Simulation summary

Calculations on Si2H6 on C-type (bixbyite) Y2O3(111) after fluorination to 3.1 bridging F per square nanometre (intact molecule, surface coverage 0.52 nm^-2) with r2SCAN+rVV10 yield a deformation energy of the surface of 0.37 eV, a deformation energy of the adsorbate of 1.18 eV, an interaction energy of the deformed adsorbate and surface of -2.32 eV and a nonlocal dispersion term of the adsorption energy of -0.33 eV. Calculations on OH on GaN(0001) whose topmost Ga atoms carry H at 75% occupancy (intact molecule, surface coverage 0.95 nm^-2) with r2SCAN+rVV10 (remark: a self-trapped state could be lower; the gap nearly closes, so it's sensitive to the cell and method; the slab has an unscreened polarization field; at best metastable, as a reacted form is lower in r2SCAN+rVV10; a bond of the surface opens) yield a deformation energy of the surface of 0.89 eV, a deformation energy of the adsorbate of 0.01 eV, an interaction energy of the deformed adsorbate and surface of -2.85 eV, a nonlocal dispersion term of the adsorption energy of -0.10 eV, a zero-point energy change on adsorption of 0.12 eV and a highest harmonic wavenumber of the adsorbate of 3835 cm-1. With r2SCAN+rVV10, we obtain for α-quartz SiO2(10-10) with 7.6 vicinal silanols per nm² and adsorbed HBr (intact molecule, surface coverage 0.76 nm^-2) a deformation energy of the surface of 0.18 eV, a deformation energy of the adsorbate of 0.05 eV, an interaction energy of the deformed adsorbate and surface of -0.59 eV, a nonlocal dispersion term of the adsorption energy of -0.12 eV, a zero-point energy change on adsorption of 0.05 eV and a highest harmonic wavenumber of the adsorbate of 1937 cm-1. With r2SCAN+rVV10, we obtain for the CF2 adsorption complex on clean Ru(10-10) (intact molecule, surface coverage 1.09 nm^-2) (remark: at best metastable, as a reacted form is lower in r2SCAN+rVV10) a deformation energy of the surface of 0.09 eV, a deformation energy of the adsorbate of 0.32 eV, an interaction energy of the deformed adsorbate and surface of -3.42 eV, a nonlocal dispersion term of the adsorption energy of -0.26 eV, a zero-point energy change on adsorption of 0.05 eV and a highest harmonic wavenumber of the adsorbate of 1025 cm-1. With r2SCAN+rVV10, we obtain for ZrCl4 adsorbed on Si(100)-(2×1), with one Br on each dimer atom (coverage 0.85 per nm², intact) a deformation energy of the surface of 0.01 eV, a deformation energy of the adsorbate of 0.01 eV, an interaction energy of the deformed adsorbate and surface of -0.39 eV, a nonlocal dispersion term of the adsorption energy of -0.27 eV, a zero-point energy change on adsorption of 0.01 eV and a highest harmonic wavenumber of the adsorbate of 422 cm-1. Calculations on SiMe3(NHSiMe3) adsorbed on fluorinated rutile TiO2(110), with 5.2 terminal F and 5.2 bridging F per nm² (intact molecule, surface coverage 0.87 nm^-2) with r2SCAN+rVV10 (remark: the gap nearly closes, so it's sensitive to the cell and method; the surface is metastable, as it has a lower form; at best metastable, as a reacted form is lower in r2SCAN+rVV10) yield a deformation energy of the surface of 0.09 eV, a deformation energy of the adsorbate of 0.06 eV, an interaction energy of the deformed adsorbate and surface of -0.88 eV and a nonlocal dispersion term of the adsorption energy of -0.48 eV. Calculations on AlMe2(OiPr) adsorbed on Ge(100)-(2×1), with one Cl on each dimer atom (intact molecule, surface coverage 0.78 nm^-2) with r2SCAN+rVV10 (remark: at best metastable, as a reacted form is lower in r2SCAN+rVV10) yield a deformation energy of the surface of 0.01 eV, a deformation energy of the adsorbate of 0.05 eV, an interaction energy of the deformed adsorbate and surface of -0.54 eV and a nonlocal dispersion term of the adsorption energy of -0.34 eV. With r2SCAN+rVV10, we obtain for WF6 adsorbed on bare TaC(100) (coverage 0.78 per nm², intact) a deformation energy of the surface of 0.94 eV, a deformation energy of the adsorbate of 5.38 eV, an interaction energy of the deformed adsorbate and surface of -9.98 eV and a nonlocal dispersion term of the adsorption energy of -0.56 eV. With r2SCAN+rVV10, we obtain for BF3 on a free-standing WSe2 monolayer (intact molecule, surface coverage 0.66 nm^-2) a deformation energy of the surface of 0.00 eV, a deformation energy of the adsorbate of 0.01 eV, an interaction energy of the deformed adsorbate and surface of -0.26 eV, a nonlocal dispersion term of the adsorption energy of -0.15 eV, a zero-point energy change on adsorption of 0.01 eV and a highest harmonic wavenumber of the adsorbate of 1437 cm-1. With r2SCAN+rVV10, we obtain for Ti(OiPr)4 adsorbed on bare MgO(100) (coverage 0.57 per nm², intact) a deformation energy of the surface of 0.88 eV, a deformation energy of the adsorbate of 2.61 eV, an interaction energy of the deformed adsorbate and surface of -6.04 eV and a nonlocal dispersion term of the adsorption energy of -1.02 eV.